According to DD-r²SCAN, the Hf–Ti complex (HfAl–TiAl) in aluminum nitride (most stable geometry for each charge state) (remark: the spin is unsure; not checked against measurements) has a charge-state -1 relaxation volume, Fermi level pinned to the valence band edge of 16.6 Å^3, a relaxation volume at charge -1, Fermi level at the bottom of the conduction band of 9.5 Å^3, a linear strain dependence of the formation energy under in-plane biaxial tension on (001), defect charge -1, Fermi level pinned at the valence band edge of -473 meV/%, a strain sensitivity of the defect formation energy under [100] uniaxial tensile stress, signed minimum over orientations (q = -1, Fermi level at VBM) of -197 meV/% and a strain coefficient of the formation energy (tension positive) for uniaxial loading along [100] with free lateral relaxation, most positive over orientations, charge -1, Fermi level at E_V of -128 meV/%.
At the HSE level, Sb at an interstitial site (Sb_i) in theta-aluminum oxide (most stable configuration on the diffusion path) (remark: not checked against measurements) shows a charge-state -1 relaxation volume, Fermi level pinned to the valence band edge of 29.8 Å^3 and a relaxation volume at charge -1, Fermi level at the bottom of the conduction band of 22.6 Å^3.
According to r²SCAN, B incorporated on the Si sublattice neighboring vanadium incorporated on the Si sublattice in 4H-silicon carbide (most stable geometry for each charge state) (remark: not checked against measurements) has a relaxation volume of the defect with charge 0 of -4.4 Å^3, a slope of the defect formation energy versus biaxial strain in the (001) plane (tensile positive) for charge state 0 of 98 meV/%, a strain derivative of the defect formation energy for uniaxial stress along [100] (tensile strain positive), charge state 0, minimum over defect orientations of 33 meV/% and a maximum ∂E_form/∂ε over orientations, uniaxial tension along [100] with lateral relaxation, charge state 0 of 42 meV/%.